DFT results

r2SCAN gives hafnium titanate (HfTiO4) (#18) (600 K) a median free path (heat carriers) of 14 nm, a median speed (heat carriers) of 2.9 km/s and a median lifetime (heat carriers) of 3.7 ps.